Computed values

Task: estimate the Stillinger-Weber (force field) result for Cd2HgS3 (P-4m2).
Answer: average volume per atom 24.9 Å3/atom

Task: estimate the optB88-vdW result for monoclinic F6 In2 Ti1 (C2/m) (remark: doubtful: it relaxed to a cell whose proportions differ from the given one's by over 8%).
Answer: average volume per atom 17.4 Å3/atom

Task: estimate the HSE12s result for Tl2PtF6 (Fm-3m).
Answer: calculated direct gap E_g,dir 4.617 eV

Task: estimate the DD-r²SCANH result for Cd2Zn3S2Te3 (R3m).
Answer: calculated direct gap E_g,dir 1.237 eV

Task: estimate the r²SCAN+D3(BJ) result for orthorhombic I1 P1 Zn1 (Cmcm).
Answer: ρ 4.616 g/cm³, average nearest-neighbor distance ⟨d_NN⟩ 2.420 Å, lattice parameter along the a axis 4.045 Å, b-axis length 20.95 Å, unit cell dimension c 3.791 Å and mean distance between the phosphorus site and the 4 closest atoms 2.330 Å

Task: estimate the hybrid DFT (HSE06) result for trigonal Ba1 Ge2 Te3 (P3̄m1).
Answer: calculated direct gap E_g,dir 1.597 eV

Task: estimate the SCAN+rVV10 result for tetragonal F2 Ge1 Sr2 Te2 (P4̄m2).
Answer: directionally averaged hole effective mass (harmonic mean) 0.629 m₀

Q: What does PET-OMat-S (machine-learned potential) give for CsAuS (Cmcm)?
A: The average volume per atom is 36.4 Å3/atom.

Q: What does vdW-DF-cx give for MoCr5 (C2/m)?
A: The calculated band gap is 0.00 eV.

Task: estimate the DFT-PBEsol result for orthorhombic Ag1 S1 Se1 Y1 (Cmm2).
Answer: bulk modulus B 64 GPa

Q: What does DFT (LDA) give for cubic V4 W1 Zr1 (F4̄3m) (at the lattice parameters of TiV₄W)?
A: The density of states within about 0.2 eV of the Fermi energy is 1.357 states/eV per atom.

Task: estimate the DFT (r2SCAN) result for cubic Cu4 La1 Pd1 (F4̄3m).
Answer: bulk resistivity at room temperature 32.5 micro-ohm cm

Task: estimate the r²SCAN+rVV10 result for trigonal Hf1 Pt1 S6 Zr1 (P3m1) (remark: without LO-TO splitting).
Answer: highest optical phonon frequency at Γ 359 cm-1

Task: estimate the HISS result for rhombohedral Mg1 S2 Sc1 (R3̄m) (remark: without LO-TO splitting).
Answer: highest optical phonon frequency at Γ 322 cm-1

Task: estimate the DFT (r2SCAN) result for trigonal C3 Nb1 Ta4 V1 (P3m1).
Answer: bulk resistivity at room temperature 23.5 micro-ohm cm

Q: What does hybrid DFT (HSE06) give for VNi3Se4 (P-43m)?
A: The average volume per atom is 19.9 Å3/atom.